{"formula": "trigonal Nb₂V₂CN₃", "sg": "P3m1", "case": "(112̄0) surface plane, 4.3 Å thick layer", "xc": "PBEsol+DMFT", "maximum long-time d-shell magnetic moment in the paramagnetic phase [Bohr magnetons]": 0.499, "largest instantaneous d-shell magnetic moment [Bohr magnetons]": 1.825, "m*/m_band": 1.298}
{"formula": "cubic perovskite BaNbO₃", "xc": "PBEsol+DMFT", "maximum long-time d-shell magnetic moment in the paramagnetic phase [Bohr magnetons]": 0.207, "largest instantaneous d-shell magnetic moment [Bohr magnetons]": 1.488}
{"formula": "cubic Cu₆InO₈", "sg": "Fm3̄m", "xc": "PBEsol+DMFT", "maximum long-time d-shell magnetic moment in the paramagnetic phase [Bohr magnetons]": 0.559, "largest instantaneous d-shell magnetic moment [Bohr magnetons]": 0.902}
{"formula": "rhombohedral Na₂MnTeO₆", "sg": "R3", "case": "N_{O} (3-fold site), substituted fraction x = 1/24", "xc": "PBEsol+DMFT", "maximum long-time d-shell magnetic moment in the paramagnetic phase [Bohr magnetons]": 2.982, "largest instantaneous d-shell magnetic moment [Bohr magnetons]": 3.180}
{"formula": "L12 CoPt₃", "xc": "PBEsol+DMFT", "maximum long-time d-shell magnetic moment in the paramagnetic phase [Bohr magnetons]": 1.672, "largest instantaneous d-shell magnetic moment [Bohr magnetons]": 1.950}
{"formula": "tetragonal Mn₂RuZnN", "sg": "P4/mmm", "case": "Mg_{Zn}, substituted fraction x = 1/8", "xc": "PBEsol+DMFT", "maximum long-time d-shell magnetic moment in the paramagnetic phase [Bohr magnetons]": 2.397, "largest instantaneous d-shell magnetic moment [Bohr magnetons]": 2.882}
{"formula": "rhombohedral NiBi₂PtO₆", "sg": "R3", "xc": "PBEsol+DMFT", "maximum long-time d-shell magnetic moment in the paramagnetic phase [Bohr magnetons]": 1.851, "largest instantaneous d-shell magnetic moment [Bohr magnetons]": 1.897}
{"formula": "trigonal Hf₅Se₇Te₃", "sg": "P3m1", "case": "Nb_{Hf} (site 5 of 5), substituted fraction x = 1/15", "xc": "PBEsol+DMFT", "maximum long-time d-shell magnetic moment in the paramagnetic phase [Bohr magnetons]": 0.682, "largest instantaneous d-shell magnetic moment [Bohr magnetons]": 1.848}